{"formula": "Al1 Ge1 Pt2", "sg": "#26", "xc": "HSE06", "remark": "doubtful: the cell and its end members may not have kept one structure", "energy of mixing from PtGe and PtAl in the Pnma structure [meV/atom]": -36.54}